{"formula": "CoIr2", "sg": "Immm", "xc": "DFT-r2SCAN", "mean imaginary dielectric constant ε₂ due to interband transitions at wavelengths of 800 to 2500 nm": 68}
{"formula": "Pd4Pt3Cu2", "sg": "C2/m", "xc": "DFT-r2SCAN", "mean imaginary dielectric constant ε₂ due to interband transitions at wavelengths of 800 to 2500 nm": 77}
{"formula": "monoclinic IrPdSb4", "sg": "P21/c, #14", "xc": "DFT-r2SCAN", "mean imaginary dielectric constant ε₂ due to interband transitions at wavelengths of 800 to 2500 nm": 24}
{"formula": "orthorhombic Ba6Ag5Ge", "sg": "Immm, #71", "xc": "DFT-r2SCAN", "mean imaginary dielectric constant ε₂ due to interband transitions at wavelengths of 800 to 2500 nm": 23}
{"formula": "tetragonal Zr4ZnSb", "sg": "P4/mcc, #124", "xc": "DFT-r2SCAN", "mean imaginary dielectric constant ε₂ due to interband transitions at wavelengths of 800 to 2500 nm": 37}
{"formula": "orthorhombic Sc2ZrRh3Si3", "sg": "Amm2, #38", "xc": "DFT-r2SCAN", "mean imaginary dielectric constant ε₂ due to interband transitions at wavelengths of 800 to 2500 nm": 24}
{"formula": "monoclinic MgAu8In2", "sg": "C2/m, #12", "xc": "DFT-r2SCAN", "mean imaginary dielectric constant ε₂ due to interband transitions at wavelengths of 800 to 2500 nm": 52}
{"formula": "Au6ZnGe2", "sg": "C2/m", "xc": "DFT-r2SCAN", "mean imaginary dielectric constant ε₂ due to interband transitions at wavelengths of 800 to 2500 nm": 50}
{"formula": "monoclinic NiSnAs", "sg": "P21/c, #14", "xc": "DFT-r2SCAN", "mean imaginary dielectric constant ε₂ due to interband transitions at wavelengths of 800 to 2500 nm": 36}
{"formula": "rhombohedral Zr2AuP", "sg": "R-3m, #166", "xc": "DFT-r2SCAN", "mean imaginary dielectric constant ε₂ due to interband transitions at wavelengths of 800 to 2500 nm": 37}
{"formula": "orthorhombic Ni5ZnAl6", "sg": "Cmmm, #65", "xc": "DFT-r2SCAN", "mean imaginary dielectric constant ε₂ due to interband transitions at wavelengths of 800 to 2500 nm": 15}
{"formula": "tetragonal TiRhPdAl", "sg": "I-4m2, #119", "xc": "DFT-r2SCAN", "mean imaginary dielectric constant ε₂ due to interband transitions at wavelengths of 800 to 2500 nm": 30}
{"formula": "Mg8PtIn5", "sg": "I-4m2", "xc": "DFT-r2SCAN", "mean imaginary dielectric constant ε₂ due to interband transitions at wavelengths of 800 to 2500 nm": 75}
{"formula": "Ta3Ru4Zn", "sg": "Pmmm", "xc": "DFT-r2SCAN", "mean imaginary dielectric constant ε₂ due to interband transitions at wavelengths of 800 to 2500 nm": 26}
{"formula": "NiCuGa4", "sg": "I4/mcm", "xc": "DFT-r2SCAN", "mean imaginary dielectric constant ε₂ due to interband transitions at wavelengths of 800 to 2500 nm": 51}
{"formula": "hcp palladium", "xc": "DFT-r2SCAN", "mean imaginary dielectric constant ε₂ due to interband transitions at wavelengths of 800 to 2500 nm": 41}